Compound, Symmetry, Case, Theory, Remark, Result
ditantalum carbide, P-3m1, "vacancy-mediated migration of K, substituting for Ta, as a complex with a vacant Ta site", r2SCAN meta-GGA, not checked against measurements; activation energies built on it missed their lab check, "migration barrier within the (001) plane 5.11 eV; upper-bound activation energy for migration in three dimensions 7.83 eV; highest saddle-point energy for solute jumps, relative to the most stable solute–vacancy pair 2.96 eV"
"amorphous multicomponent oxide with In, Ga and Zn cations in a mole ratio of 10:1:1", -, "O atom (bonded to 2 In and 2 Zn at 2.02 to 2.26 Å), quenched, defect-free, sample ID 6", LAK on r2SCAN geometries, "such values missed their lab check; a learned potential made the glass; the sign means little, as η is near 1", ¹⁷O C_Q -1.91 MHz